Ge3Sb2O9 (P63/m) / DFT-r2SCAN / Fröhlich coupling α of the electrons 2.59 / binding of the electrons' large polaron 166.8 meV / mass of the electrons' large polaron 1.821 mₑ / Fröhlich coupling α of the holes 3.34 / binding of the holes' large polaron 217.9 meV / mass of the holes' large polaron 3.779 mₑ
TaBO4 (I41/amd) / DFT-r2SCAN / Fröhlich coupling α of the electrons 3.81 / Fröhlich coupling α of the holes 2.40 / binding of the holes' large polaron 237.7 meV / mass of the holes' large polaron 3.257 mₑ / electronic permittivity behind the polarons 4.78 / static permittivity behind the polarons 14.3